- CaCu₄P₂ [Cmmm]: r2SCAN ΔE_f -0.45 eV/atom
- hexagonal Pu₂O₃, +2.4% uniaxial strain along [11-20]: SOGGA11 maximum site-projected spin moment 4.940 μB [expt.: unstrained Pu2O3 (β, hexagonal La2O3 type, P-3m1): ordered moment 0.85 μB (for Pu)]
- InAl₇As₇P [Cm], +3% biaxial strain in the (100) plane, other dimensions held: PBEsol calculated bandgap 1.14 eV
- Cs₃NaNb₄O₁₂ [Im-3m]: SevenNet-0 (machine-learned potential) Hill shear modulus 101.6 GPa, E_Hill 254.5 GPa, C11 332.9 GPa, C12 90.64 GPa, C44 90.28 GPa, Poisson's ratio from the Hill-averaged bulk and shear moduli 0.253
- ordered SnS₀.₇₅Te₀.₂₅ [Amm2], +1.6% biaxial strain in the (100) plane: r2SCAN volume per atom 27.8 Å3/atom
- PbSi₈C [R3m]: vdW-DF3-opt2 calculated bandgap 0.00 eV
- ZrTiSnS₆ [P3m1]: PET-OMAD-S (machine-learned potential) (remark: doubtful: it includes the strain energy of another functional's geometry) ΔE_f -1.10 eV/atom
- VMo₈ [I4/mmm], +2.4% biaxial strain in the (001) plane, other dimensions held: PET-OMat-S (machine-learned potential) ΔE vs. the undeformed cell 30.16 meV per atom, ⟨σ_∥⟩ (tension positive) 12.29 GPa
- LaCoZn₃ [Pm-3m], at 10 GPa: r2SCAN lattice parameter a 4.440 angstrom, crystallographic density D_x 7.475 g/cm3, mean nearest-neighbour (NN) spacing 2.404 angstrom, minimum first-shell coordination distance d_min of Zn 2.220 angstrom, first-shell Zn bond distance (max.) 2.220 angstrom, relative change in volume ΔV/V_0 -9.390 %
- Ag₂CuAlSe₄ [I-4], +3.6% uniaxial strain along [001]: r2SCAN volume per atom 23.8 Å3/atom
- ordered HgSe₀.₁₂₅Te₀.₈₇₅ [Pmm2]: Stillinger-Weber (force field) minimum optical phonon frequency ω_min at the Γ point (imaginary modes negative) 35.91 cm-1
- HfZrSiGe [P2₁/m]: PBEsol ΔE_f -0.89 eV/atom
- FeCo₂Ru₅ [Cmmm], on the lattice of FeCo2Ni5: PBEsol+DMFT max. long-lived d moment (PM state) 0.445 μB, maximum equal-time d-shell moment 1.845 μB, quasiparticle mass renormalisation 1.315
- Ba2Cu2Cd2S5 [C2/m]: PBEsol polycrystalline transverse sound velocity 2.110 km s⁻¹, Θ_D (elastic) 249.6 K
- Nb₂AlN [P6₃/mmc], +1.2% biaxial strain in the (10-10) plane: MACE-MPA-0 (machine-learned potential) volume per atom 14.3 Å3/atom
- Zr₆FeGaSn [P-6], -1% biaxial strain in the (0001) plane: r2SCAN strain perpendicular to the (0001) plane 0.954 %
- ScNbZr₆ [P-6m2]: PET-OMat-S (machine-learned potential) volume per atom 22.7 Å3/atom
- RbSbF4 [C2]: mTASK calculated lowest direct bandgap 6.242 eV
- melilite-type Sr₂MnGe₂OS₆, no spin: PBEsol E − E_FM (FM-initialized reference) 1681 meV per Mn atom
- RuCu₃Al₃ [R3m]: HSE06 ΔE_f -0.19 eV/atom
- PbBeZn₂Te₄ [P3m1]: LDA volume per atom 28.6 Å3/atom
- Ga₄AlN₂As₃ [R3m], at 15 GPa: LDA mean density of states in a window of roughly ±0.2 eV centred on E_F 0.088 states/eV per atom
- BaLaGe₂ [Cmcm]: r2SCAN ΔE_f -0.81 eV/atom
- CoCuIn [I4mm]: HSE06 volume per atom 13.9 Å3/atom